{"formula": "NH3 adlayer on Si-terminated C54-TiSi2(111)", "case": "cell cross-section 1.36 nm^2", "xc": "rev-vdW-DF2", "work function (0.7 per nm²) [eV]": 4.13, "mean Bader charge per adsorbate (0.7 per nm²) [e]": 0.04, "work function (2.9 per nm²) [eV]": 2.73, "mean Bader charge per adsorbate (2.9 per nm²) [e]": -0.01, "work function (4.4 per nm²) [eV]": 2.55, "mean Bader charge per adsorbate (4.4 per nm²) [e]": -0.04}
{"formula": "MeCp-covered Ir(111)", "case": "cell cross-section 1.61 nm^2", "xc": "rev-vdW-DF2", "work function (2.5 per nm²) [eV]": 3.66, "mean Bader charge per adsorbate (2.5 per nm²) [e]": -0.23, "work function (3.1 per nm²) [eV]": 3.69, "mean Bader charge per adsorbate (3.1 per nm²) [e]": -0.22}
{"formula": "initially clean TiN(100) after adsorption of 5.6 H atoms per nm²", "case": "0.71 nm^2 surface supercell", "xc": "r2SCAN+rVV10", "remark": "a rebuilt layer, which a real surface needn't reach", "work function [eV]": 3.35, "change in work function from the unmodified surface [eV]": 0.55}
{"formula": "Mo/Si-terminated tetragonal MoSi2(110) surface with an adsorbed CH3C layer", "case": "cell cross-section 1.25 nm^2", "xc": "rev-vdW-DF2", "work function (0.8 per nm²) [eV]": 4.33, "mean Bader charge per adsorbate (0.8 per nm²) [e]": -1.62, "work function (3.2 per nm²) [eV]": 4.05, "mean Bader charge per adsorbate (3.2 per nm²) [e]": -1.65, "work function (5.6 per nm²) [eV]": 4.06, "mean Bader charge per adsorbate (5.6 per nm²) [e]": -1.62}
{"formula": "cyclopentadienyl adsorbates on molybdenum (111)", "case": "cell cross-section 1.55 nm^2", "xc": "rev-vdW-DF2", "work function (5.2 per nm²) [eV]": 4.05, "mean Bader charge per adsorbate (5.2 per nm²) [e]": -0.53}
{"formula": "bare Pt(110) following chlorine adsorption, 4.6 × 10¹⁴ cm⁻² Cl added", "case": "0.87 nm^2 surface supercell", "xc": "rev-vdW-DF2//r2SCAN+rVV10", "remark": "its electronic state is in doubt; r2SCAN+rVV10 missed its lab check on level shifts; r2SCAN+rVV10's magnetism here may be an artefact", "work function [eV]": 5.82, "change in work function from the unmodified surface [eV]": 0.25}
{"formula": "SiF adlayer on the Co/Si-terminated CoSi(100) surface", "case": "cell cross-section 1.17 nm^2", "xc": "rev-vdW-DF2", "remark": "lies above a mixture of thinner and denser layers in rev-vdW-DF2", "work function (13.7 per nm²) [eV]": 6.73, "mean Bader charge per adsorbate (13.7 per nm²) [e]": 0.14}
{"formula": "bare Al(110) following hydrogen adsorption, 1.1 × 10¹⁴ cm⁻² H added", "case": "0.90 nm^2 surface supercell", "xc": "RPBE//r2SCAN+rVV10", "remark": "r2SCAN+rVV10 missed its lab check on level shifts", "work function [eV]": 4.23, "change in work function from the unmodified surface [eV]": 0.21}